Simulation summary

We ran one-shot HSE06 on r²SCAN+rVV10 orbitals and geometries on a free-standing (001) film of 6 cation layers cut from monoclinic (P21/c) ZrO2 (2×1 cell, bare, doped with 2 Gd for Zr and 1 O vacancy per 54 Å² cell, dopants in the second cation layer) (remark: the same calculation in r2SCAN+rVV10 missed its lab check; includes a lasting rearrangement of the host; includes the doped film's leaving its phase with the dopants in the middle) and found that its segregation energy relative to the film center (negative if favorable) is -0.340 eV per Gd.